At the HSE06 level, Ge on Si's site near the interface of pseudomorphic Si0.75Ge0.25 on Si(001) (depth 3.4 Å in Si (interface 1), site coordinated by 4 Si) (remark: one site in one model; shallow levels aren't counted) shows an equilibrium defect charge state across the full band gap of Si0.75Ge0.25 of 0.00 e.
According to TASK, a normal Si-Si bond close to the SiO2/Si0.75Ge0.25(001) interface, with the Si0.75Ge0.25 relaxed (0.5 Å into the Si0.75Ge0.25 from interface 1, at a site bonded to 1 Ge + 1 O + 2 Si) (remark: one site in one model; shallow levels aren't counted) has an equilibrium defect charge state across the full band gap of Si0.75Ge0.25 of 0.00 e.
At the HSE06 level, a V_O carrying 2 extra H atoms near the interface of HfO2/SiO2 on a Si0.75Ge0.25(001) substrate strained to Si (at a depth of 1.3 Å in a-SiO2 from interface 1, its boundary with the upper Si0.75Ge0.25(001) surface) (remark: one site in one model; shallow levels aren't counted) shows an equilibrium defect charge state across the full band gap of Si0.75Ge0.25 of 0.00 e.